Task: estimate the scalar-relativistic r2SCAN result for the yttrium–hafnium neutral-atom pair in isolation (lowest electronic state found).
Answer: energy of the next electron configuration found above the lowest at 1.5 Å separation 0.31 eV, energy of the next electron configuration found above the lowest at 1.6 Å separation 0.02 eV, energy of the next electron configuration found above the lowest at 1.8 Å separation 0.40 eV, energy of the next electron configuration found above the lowest at 2 Å separation 0.17 eV and energy of the next electron configuration found above the lowest at 2.2 Å separation 0.27 eV

Q: What does scalar-relativistic r2SCAN give for the aluminum–lanthanum neutral-atom pair in isolation (lowest electronic state found)?
A: The energy of the next electron configuration found above the lowest at 0.8 Å separation is 0.10 eV, the energy of the next electron configuration found above the lowest at 0.9 Å separation is 0.12 eV, the energy of the next electron configuration found above the lowest at 1 Å separation is 0.53 eV, the energy of the next electron configuration found above the lowest at 1.2 Å separation is 0.57 eV, the energy of the next electron configuration found above the lowest at 1.3 Å separation is 0.54 eV and the energy of the next electron configuration found above the lowest at 1.4 Å separation is 0.97 eV.

Q: What does scalar-relativistic r2SCAN give for an isolated pair of neutral Rh and La atoms (lowest electronic state found)?
A: The energy of the next electron configuration found above the lowest at 0.45 Å separation is 0.66 eV, the energy of the next electron configuration found above the lowest at 0.5 Å separation is 0.51 eV, the energy of the next electron configuration found above the lowest at 0.6 Å separation is 0.80 eV, the energy of the next electron configuration found above the lowest at 0.7 Å separation is 0.36 eV, the energy of the next electron configuration found above the lowest at 0.8 Å separation is 0.01 eV and the energy of the next electron configuration found above the lowest at 0.9 Å separation is 0.83 eV.

Task: estimate the scalar-relativistic r2SCAN result for an isolated pair of neutral S and Cd atoms (lowest electronic state found).
Answer: energy of the next electron configuration found above the lowest at 0.3 Å separation 0.39 eV, energy of the next electron configuration found above the lowest at 0.4 Å separation 0.58 eV, energy of the next electron configuration found above the lowest at 2 Å separation 0.86 eV and energy of the next electron configuration found above the lowest at 2.2 Å separation 0.33 eV

Task: estimate the scalar-relativistic r2SCAN result for an isolated pair of neutral Hg and Pb atoms (lowest electronic state found).
Answer: energy of the next electron configuration found above the lowest at 0.6 Å separation 0.53 eV, energy of the next electron configuration found above the lowest at 1.2 Å separation 0.66 eV, energy of the next electron configuration found above the lowest at 1.3 Å separation 0.47 eV, energy of the next electron configuration found above the lowest at 1.4 Å separation 0.77 eV, energy of the next electron configuration found above the lowest at 1.8 Å separation 0.95 eV and energy of the next electron configuration found above the lowest at 2 Å separation 0.93 eV

Q: What does scalar-relativistic r2SCAN give for the chlorine–tantalum neutral-atom pair in isolation (lowest electronic state found)?
A: The energy of the next electron configuration found above the lowest at 1.3 Å separation is 0.71 eV, the energy of the next electron configuration found above the lowest at 1.4 Å separation is 0.71 eV, the energy of the next electron configuration found above the lowest at 1.5 Å separation is 0.66 eV, the energy of the next electron configuration found above the lowest at 1.6 Å separation is 0.47 eV, the energy of the next electron configuration found above the lowest at 1.8 Å separation is 0.14 eV and the energy of the next electron configuration found above the lowest at 2 Å separation is 0.07 eV.

Q: What does scalar-relativistic r2SCAN give for an isolated pair of neutral Sr atoms (lowest electronic state found)?
A: The energy of the next electron configuration found above the lowest at 3 Å separation is 0.10 eV, the energy of the next electron configuration found above the lowest at 3.25 Å separation is 0.41 eV, the energy of the next electron configuration found above the lowest at 3.5 Å separation is 0.14 eV, the energy of the next electron configuration found above the lowest at 3.75 Å separation is 0.15 eV and the energy of the next electron configuration found above the lowest at 4 Å separation is 0.39 eV.

Task: estimate the scalar-relativistic r2SCAN result for an isolated pair of neutral Rb and Tl atoms (lowest electronic state found).
Answer: energy of the next electron configuration found above the lowest at 2.2 Å separation 0.86 eV, energy of the next electron configuration found above the lowest at 2.4 Å separation 0.61 eV, energy of the next electron configuration found above the lowest at 2.6 Å separation 0.34 eV, energy of the next electron configuration found above the lowest at 2.8 Å separation 0.08 eV and energy of the next electron configuration found above the lowest at 3 Å separation 0.14 eV

Task: estimate the scalar-relativistic r2SCAN result for an isolated pair of neutral N and Ta atoms (lowest electronic state found).
Answer: energy of the next electron configuration found above the lowest at 0.45 Å separation 0.13 eV, energy of the next electron configuration found above the lowest at 0.5 Å separation 0.47 eV, energy of the next electron configuration found above the lowest at 0.6 Å separation 0.83 eV, energy of the next electron configuration found above the lowest at 0.7 Å separation 0.07 eV, energy of the next electron configuration found above the lowest at 0.8 Å separation 0.01 eV and energy of the next electron configuration found above the lowest at 0.9 Å separation 0.15 eV

Q: What does scalar-relativistic r2SCAN give for the selenium–lutetium neutral-atom pair in isolation (lowest electronic state found)?
A: The energy of the next electron configuration found above the lowest at 0.6 Å separation is 0.09 eV, the energy of the next electron configuration found above the lowest at 0.8 Å separation is 0.66 eV, the energy of the next electron configuration found above the lowest at 0.9 Å separation is 0.60 eV, the energy of the next electron configuration found above the lowest at 1.1 Å separation is 0.52 eV, the energy of the next electron configuration found above the lowest at 1.2 Å separation is 0.12 eV and the energy of the next electron configuration found above the lowest at 1.3 Å separation is 0.39 eV.

Task: estimate the scalar-relativistic r2SCAN result for an isolated pair of neutral Br and Sn atoms (lowest electronic state found).
Answer: energy of the next electron configuration found above the lowest at 0.3 Å separation 0.25 eV, energy of the next electron configuration found above the lowest at 0.35 Å separation 0.40 eV, energy of the next electron configuration found above the lowest at 0.45 Å separation 0.77 eV, energy of the next electron configuration found above the lowest at 0.5 Å separation 0.14 eV, energy of the next electron configuration found above the lowest at 0.6 Å separation 0.03 eV and energy of the next electron configuration found above the lowest at 0.7 Å separation 0.19 eV

Task: estimate the scalar-relativistic r2SCAN result for the manganese–molybdenum neutral-atom pair in isolation (lowest electronic state found).
Answer: energy of the next electron configuration found above the lowest at 0.35 Å separation 0.15 eV, energy of the next electron configuration found above the lowest at 0.5 Å separation 0.15 eV, energy of the next electron configuration found above the lowest at 0.6 Å separation 0.09 eV, energy of the next electron configuration found above the lowest at 0.7 Å separation 0.42 eV, energy of the next electron configuration found above the lowest at 0.8 Å separation 0.38 eV and energy of the next electron configuration found above the lowest at 0.9 Å separation 0.40 eV